crystal	symmetry	case	theory	remark	result
AlN	-	interstitial chromium (Cr(i)), charge state +3, 3 unpaired electrons, free-carrier scattering neglected, defect concentration 1 × 10²⁰ cm⁻³	r2SCAN + T-matrix and Boltzmann transport	this method missed its lab check on dopants that give free carriers; the defect's scattering is probably a little low; leaves out scattering by the defect's spin or reorientation	average defect scattering rate of 2 THz phonons from the force-constant difference alone 0.45 ns⁻¹; average defect scattering rate of 3 THz phonons from the force-constant difference alone 3.1 ns⁻¹; average defect scattering rate of 4 THz phonons from the force-constant difference alone 18 ns⁻¹; average defect scattering rate of 6 THz phonons from the force-constant difference alone 96 ns⁻¹; average defect scattering rate of 8 THz phonons from the force-constant difference alone 150 ns⁻¹; average defect scattering rate of 12 THz phonons from the force-constant difference alone 230 ns⁻¹
bare TiN(100)	-	surface Ti atom (bonded to 5 N, and to Cl of the adsorbate; level with the adsorbate-free surface's top heavy atom; one of 2 alike) beside the adsorbed product of the step TiCl4 → TiCl3* + Cl*, coverage 0.86 per nm²	r2SCAN ΔSCF on r2SCAN+rVV10 geometries	its lab check passed, but had no case like this; not fully relaxed in its magnetic state; its calibration, in a metal, may not carry over; the product may have lower forms	Ti 2p3/2 core-level binding energy relative to E_F (calibrated against one experimental peak) 454.78 eV
single Pb adatom on a free-standing pristine InSe monolayer	-	-	r2SCAN+rVV10	this method missed its lab check	saddle-point energy for permeation relative to the free atom 0.40 eV
AlH(dmap) adsorbed on Ni(111)	-	dmap: 1-dimethylamino-2-propoxide	r2SCAN+rVV10//rev-vdW-DF2	the same calculation in rev-vdW-DF2 missed its lab check; some starts fell apart, so it may be short-lived	E_form (ref. Al(s), CH4(g), H2O(g), NH3(g), H2(g)) 2.51 eV
ferroelectric orthorhombic HfO2	-	hafnium-site tantalum next to hafnium-site aluminum (Ta(Hf)–Al(Hf)), charge -1, spin 1/2, about C1 symmetry, nucleus: Al with 6 O at 1.89 to 2.10 Å, part of the defect, 3.73 Å from the atom with the most spin	DD-PBE0 on HSE06 geometries	the electron may be partly the host's own; the sign means little, as η is near 1	²⁷Al C_Q 2.24 MHz
bare Al(111)	-	reaction H2O → OH* + H* (dissociative adsorption), 1.10 nm² cell	rev-vdW-DF2//r2SCAN+rVV10	not checked against measurements	adsorption energy before reaction (negative if bound) -0.37 eV; energy of the product relative to the separated reactants -0.60 eV; reaction energy at the most stable site found, from separated reactants to product -0.93 eV
MoN	Pnma	V_Mo–B complex	PBEsol on rescaled r2SCAN geometries	not checked against measurements	log₁₀ c_v for 50% B trapping at 100 °C (c_v in vacancies per host atom) -39.4; log₁₀ c_v for 50% B trapping at 400 °C (c_v in vacancies per host atom) -21.8; log₁₀ c_v for 50% B trapping at 800 °C (c_v in vacancies per host atom) -13.6
aqueous [Ti(C6H4O2)(OH)(H2O)4]⁺	-	pentagonal bipyramidal, singlet, ligand bound by 2 phenolic O; ligand, in any protonation state: catecholate	ωB97M-V/SMD//B3LYP-D4 with no outer waters	-	lowest Wiberg bond order from Ti to the ligand's phenolic O 0.79; highest Wiberg bond order from Ti to the ligand's phenolic O 0.80; Ti-OH bond order (Wiberg) 1.02; Ti–O_w Wiberg bond index (min) 0.25; maximum Ti–OH₂ Wiberg bond index 0.32
a free-standing (101) film of 8 cation layers cut from polar orthorhombic (Pca21) ZrO2	-	polar axis c, at +1.5% biaxial strain, bare	PBEsol on r2SCAN+rVV10 geometries	not checked against measurements; it may have no barrier to the lower form; only metastable	difference in vacuum energy level, positively poled face minus negatively poled face -1.06 eV
perovskite SrZrO3 with 2 Sc for Zr and 1 O vacancy in 8 formula units	-	lowest arrangement found, stress-free, space group Pm, pseudocubic axes a ≤ b ≤ c	PBEsol	not checked against measurements	cell parameter a 4.077 Å; lattice constant b 4.078 Å; c-axis length 4.085 Å; volume per formula unit 67.91 Å3; average bond angle at anions shared by neighboring octahedra 155.6 °; largest departure of a unit-cell angle from 90° 0.4 °
HfZrO4	Pc	hafnium-site yttrium next to oxygen-site carbon (Y(Hf)–C(O)), polar orthorhombic phase, Hf and Zr in alternate (001) planes, charge 0, spin 1/2, on the O site with 2 Hf and 2 Zr at a mean 2.19 Å, about C1 symmetry, nucleus: C with 1 O at 1.43 Å, 2 Zr at 2.22 to 2.25 Å, 1 Hf at 2.41 Å and 1 Y at 2.61 Å, part of the defect and with the most spin	HSE06	this charge is never the stable one	smallest-magnitude principal value of the ¹³C hyperfine tensor -1.07 MHz; principal ¹³C hyperfine coupling constant of intermediate magnitude -6.83 MHz; principal ¹³C hyperfine coupling constant of largest magnitude 187 MHz; part of the ¹³C hyperfine constant a_iso due to core-electron spin polarization -73.7 MHz
thermal ALD of NiSi from sequential Ni(C3H5)(C5H5) and then Si2H6 pulses on mixed Ni/Si-terminated NiSi(010) (b < a < c axis setting)	-	doses: 10 Pa for 2 s then 100 Pa for 10 s, with 5 s purges	a mean-field microkinetic model on RPBE//rev-vdW-DF2 (worse than guessing on published processes)	this model missed its lab check; growth from the precursor alone may be false; the precursor already loosens a ligand as it lands; the model has no sink for the precursor's carbon, so any that stays limits growth; no sign that the precursor is stable; saturation is unsure, as dense layers rebuild the surface; near this end, the deposit may be partly another silicide or the metal	maximum deposition temperature within the ALD window, scanned from 50 to 400 °C 50 °C
F on S's site in free-standing monolayer GeS (puckered)	-	-	r2SCAN+rVV10+SOC	the same atoms are lower as another defect; such values missed their lab check	acceptor ionization energy (0/−1) 1.28 eV; (0/−1) level's depth below the conduction band minimum 0.68 eV; (0/-1) charge transition level relative to the vacuum level -4.06 eV
elementary step Al(CH3)2Cl* → Al(CH3)Cl* + CH3* on CoAl(110) (Al/Co termination) precovered with 6.6 Cl per nm²	-	simulation cell of 0.91 nm² in the surface plane	rev-vdW-DF2	this method missed its lab check on clean surfaces' barriers; an adsorbed state may be short-lived; the program warned about an electronic state; the layer rearranges into a higher form than its reference, and a lower one may exist	barrier height from the adsorbed reactant to the transition state 0.29 eV
a-GaZnO (Ga:Zn = 1:2)	-	Zn atom (with a share of the trapped electrons; neighbours O at 1.97, 2.02 and 2.18 Å; nearest metal Zn at 2.45 Å; 1.6 Å from the defect) at an O vacancy with one H 3.9 Å away (charge -1; as H on metal; the missing O was bonded to 1 Ga and 3 Zn; the metals nearest to the vacant site are Zn at 1.5 Å, Zn at 1.6 Å, Zn at 1.8 Å, Zn at 2.0 Å and Zn at 3.3 Å)	r2SCAN	a learned potential made the glass; metals trap two of the electrons, and in HSE06 such forms are almost never as stable as charge +1	Δn_s in the atomic sphere relative to the same atom without the defect 0.11
WN	Pm-3m	He(i) diffusion	r2SCAN	not checked against measurements; a lower path may have been missed	classical energy barrier to three-dimensional migration (no ZPE) 5.20 eV; E_m (3D diffusion, with ZPE) 5.17 eV
amorphous SiO2 with 4.1×10¹⁴ F atoms/cm²	-	etch step (*O)3SiF + Cl(g) → (*O)2SiClF + *O• (Cl• breaking the Si-O back bond, from the Si side), bonded neighbors of one Si in the initial state: F (1.56 Å), O (1.61 Å), O (1.62 Å), O (1.63 Å), lateral cell area 1.45 nm²	HSE06-D3(BJ)//r2SCAN+rVV10 with a ωB97M-V cluster correction	not checked against measurements; one patch of a glass that a learned potential made; one site of one small amorphous model; the surface is metastable, as it has a lower form; without the halogen atom's spin-orbit coupling	adsorption energy before reaction (negative if bound) -0.24 eV; E(product) − E(separated reactants) 1.63 eV
Si-Si bond-breaking attack of OH⁻(aq) on the Si(SiH3)2(OH)-SiH3 cluster model of silicon	-	explicit solvation by 6 further H2O, 1 mol dm⁻³ etchant, by an associative mechanism	r2SCAN-D4/SMD//B3LYP-D4	this method missed its lab check	Gibbs free energy of association of the separated reactants into the reactant complex at 25 °C -24.4 kJ mol⁻¹; Gibbs free energy of the first transition state (Si-O bond formation and H transfer) relative to the separated reactants at 25 °C 26.1 kJ mol⁻¹; ΔG for forming the first intermediate, an adduct, from the separate reactants at 25 °C 14.7 kJ mol⁻¹; G_rel of the second TS (Si–Si bond rupture, 25 °C, zero at the isolated reactants) 33.6 kJ mol⁻¹; Gibbs free energy of the second intermediate (bond cleaved, new group on the central atom) relative to the separated reactants at 25 °C 7.8 kJ mol⁻¹; G(TS3, H transfer) − G(isolated reactants) at 25 °C -0.2 kJ mol⁻¹
InGaZnO4	P2/m	indium monovacancy next to oxygen-site nitrogen (V(In)–N(O)), Ga and Zn ordered in rows, charge +1, spin 1/2, on the In site with 6 O at a mean 2.19 Å and the O site with 1 Ga and 3 In at a mean 2.15 Å, about C1 symmetry, nucleus: Zn with 4 O at 1.93 to 2.16 Å, 3.84 Å from the atom with the most spin	HSE06	-	⁶⁷Zn electric quadrupole coupling e²qQ/h 31.3 MHz; quadrupole asymmetry parameter 0.35; ∫(ρ↑ − ρ↓) dV over the atom's Voronoi cell 0.003 electrons; p-orbital spin population in the atom's PAW sphere 0.001 electrons
β-Si3N4(0001) with surface densities of 6.0 nm⁻² for OH and 6.0 nm⁻² for NH	-	band of the torsion of CH3 bonded to N (mixed with the skeletal bend at Hf bonded to three N and O; 3 modes per cell) at the reacting site after the step O-H* + Hf(NMe2)4 → O-Hf(NMe2)3* + HNMe2, lateral cell size 1.5 nm²	PBEsol	such values missed their lab check in r2SCAN+rVV10; the product may have lower forms; less sure, as it couples to atoms that were held	intensity-weighted ⟨ν̃_harm⟩ 303 cm⁻¹
O interstitial in amorphous In-Ga-Zn-O (In:Ga:Zn = 2:1:1)	-	site hosting a peroxo group at defect charge 0, one O having Ga and In neighbors at 2.01 and 2.18 Å respectively, its partner three In at 2.20, 2.21 and 2.60 Å	r2SCAN	a learned potential made the glass; not checked against measurements, and a related check on crystals missed; a single hole may be bound too weakly; one site in one model; includes a lasting rearrangement of the glass	(−1/−2) level's depth below the conduction band minimum 1.00 eV; (−1/−2) level relative to the valence band maximum 0.39 eV
anatase TiO2(001) fluorinated with 4.7 terminal F nm⁻²	-	etch step HCl(g) → Cl (on 1 Ti) + H (on 1 O), with the surface's Ti-F formed (HCl splitting its H-Cl bond, starting over Ti and O), lateral cell area of 1.28 nm²	r2SCAN+rVV10	-	q_Bader(Ti, reacting atom) at the TS 2.34 e; q_Bader(O, reacting atom) at the TS -1.11 e; q_Bader(Cl, reacting atom) at the TS -0.43 e; q_Bader(H, reacting atom) at the TS 0.45 e
bilayer of GaSe-type Ga2SSe (Se-Ga-Ga-S from the bottom) on HfS2 in AbC CaaC stacking	-	stacking written from the bottom layer up, anion sites capitalized, lattice mismatch fully accommodated by strain	optB86b-vdW	not checked against measurements; sensitive to the choice of valence shells	energy relative to AbC AbbA stacking 68.79 meV per unit cell; interlayer gap Δz between the interfacial atomic planes 3.647 Å
Cu substituting for Sc at the Σ3 (112)[1-10] symmetric tilt grain boundary in L12 Al3Sc	-	0.61 solute atoms per nm²	RPBE	not checked against measurements	lowest segregation energy relative to the same kind of site in bulk Al3Sc (negative if bound) -1.25 eV